{"compound": "Si_C near the SiO2/4H-SiC polar-face interfaces (model 3)", "system": "5.8 Å into the 4H-SiC from interface 2, the C face, (000-1), of 4H-SiC against SiO2, at a site bonded to 4 Si", "method": "hybrid DFT (HSE06)", "remark": "one site in one model; one charge is only metastable; this method missed its lab check", "vertical +2 → +1 trap level referenced to the VBM of 4H-SiC [eV]": 0.03, "lattice relaxation energy following the vertical +2 → +1 transition [eV]": 0.27, "mass-weighted structural difference between the equilibrium geometries in charge states +2 and +1 [amu^½ Å]": 1.1}
{"compound": "fragmentation of surface-bound Al(CH3)3 into Al(CH3)2 and CH3 adsorbates on Al-terminated RuAl(100) after preadsorption of 22.3 × 10¹⁴ Ru atoms/cm²", "system": "1.07 nm² cell", "method": "RPBE//rev-vdW-DF2", "remark": "the program warned about an electronic state; an adsorbed state may be short-lived; the surface itself rearranges; the layer rearranges into a lower form than its reference; the layer has a lower arrangement that the search missed; the layer is metastable; no saddle was found on the path", "energy at the proposed path's maximum minus that of the non-interacting adsorbed products [eV]": 0.63}
{"compound": "magnesium oxide", "space_group": "No. 225", "system": "magnesium-site cobalt (CoMg), net spin 1 μB at charge +2 and 0 μB at charge +1", "method": "DD-r²SCAN", "remark": "the spin is unsure; a lower electronic state was found; such values missed their lab check", "0 K emission peak width (FWHM) for capture of a CBM electron by the +2 charge state [eV]": 0.66}
{"compound": "an O vacancy with added NH near the interface of monoclinic HfO2(001) on amorphous SiO2", "system": "0.2 Å into the monoclinic HfO2 from interface 1", "method": "hybrid DFT (HSE06)", "remark": "one site in one model; a metastable level; involves a charge at which the stack's own anions bond to each other; this method missed its lab check", "+2/+1 transition energy with respect to the valence-band top of monoclinic HfO2 [eV]": 1.33}
{"compound": "unpassivated (110) face of rutile-structured GeO2", "system": "ordered monolayer of the phosphonic acid C10H6F17O3P (R-PO(OH)2 → RPO3H* + H*, R = 1H,1H,2H,2H-perfluorodecyl, H* on a surface anion), 3.74 molecules per nm², 2 per cell", "method": "BEEF-vdW on rev-vdW-DF2 geometries", "remark": "not checked against measurements; sensitive to the slab's thickness; a proton has passed between the heads, so the equation gives their average form", "monolayer formation energy per molecule from the uncoated substrate and the vapor (negative values favorable) [eV]": -2.68}
{"compound": "amorphous In-Zn-O with In:Zn = 5:1", "system": "In atom (bonded to 4 O; 2.84 Å from the defect) at an O vacancy (charge +2; the missing O was bonded to 4 In; nearest metals In at 2.3 Å, In at 2.7 Å, In at 2.7 Å, In at 2.8 Å and In at 3.4 Å)", "method": "HSE06 on r²SCAN geometries", "remark": "such values missed their lab check, which had only other elements; a learned potential made the glass", "¹¹⁵In nuclear quadrupole coupling constant (C_Q) [MHz]": 248}
{"compound": "amorphous InGaZnO_x (In/Ga/Zn molar ratio 2/3/1)", "system": "Zn atom (neighbours O at 1.88, 1.94, 1.97 and 2.07 Å; nearest metal Zn at 2.65 Å; 2.69 Å from the defect) at interstitial H (charge +1; as a hydroxyl; nearest metals Zn at 2.5 Å, In at 2.7 Å, Zn at 2.7 Å, In at 2.8 Å and Ga at 3.1 Å)", "method": "r²SCAN ΔSCF", "remark": "not checked against measurements; a learned potential made the glass; includes a lasting rearrangement of the glass; without the cell's charged background, about 0.2 eV higher per unit of positive charge", "Zn 2p core-level shift (CLS) from the mean Zn binding energy in the pristine film [eV]": -0.23}
{"compound": "amorphous InGaZnO_x (In/Ga/Zn molar ratio 3/1/1)", "system": "Zn atom (bonded to 4 O; 2.78 Å from the defect) at an O vacancy holding one H (charge +1; as H on metal; the missing O was bonded to 3 In; nearest metals In at 2.0 Å, In at 2.1 Å, In at 2.3 Å, Zn at 2.8 Å and Ga at 3.3 Å)", "method": "HSE06 on r²SCAN geometries", "remark": "such values missed their lab check; a learned potential made the glass; includes a lasting rearrangement of the glass", "⁶⁷Zn C_Q [MHz]": 20.6}
{"compound": "Bi1 Sb1 Te3", "space_group": "No. 10", "system": "copper interstitial (Cu_i), an ordered alloy", "method": "hybrid DFT (HSE06)", "shortest Cu–Te bond length, q = +1 [angstrom]": 2.60}
{"compound": "RuOF4 on B-precovered Ru(0001) (23.6 B/nm²)", "system": "1.02 nm² cell", "method": "rev-vdW-DF2", "remark": "this method missed its lab check on clean surfaces; it may split as it lands; the layer has a lower arrangement that the search missed; the search may have missed a lower arrangement of the layer", "adsorption energy E_ads (negative = bound) [eV]": -4.73}
{"compound": "α-cristobalite SiO2(101) with 4.9 single silanols per nm²", "system": "band of the O-H stretch of weakly hydrogen-bonded OH bonded to Hf and Si (one mode per cell) at the reacting site after the step Ta-O-H* + HfCl4 → Ta-O-HfCl3* + HCl (earlier: TaCl5 binds at O-H and loses Cl as HCl, then H2O replaces the grafted group's Cl with OH, releasing HCl (four times)), 1.6 nm² cell", "method": "r²SCAN+rVV10", "remark": "such values missed their lab check in r2SCAN+rVV10; the product may have lower forms", "ν̃_harm [cm⁻¹]": 3568, "harmonic freq. (deuterated, H → D) [cm⁻¹]": 2597}
{"compound": "antipolar orthorhombic (Pbca) HfO2 with Sr on 6.25% of the cation sites and Mo on 6.25% of the cation sites", "system": "stress-free, one quasi-random Hf28Sr2Mo2O64 cell", "method": "HSE06 on r²SCAN+rVV10 geometries", "remark": "not checked against measurements", "E_HOMO − E_HOMO(polar Pca2_1 phase), anion-aligned [eV]": 0.08, "conduction-band offset relative to the polar Pca21 phase (anion-aligned) [eV]": -0.14}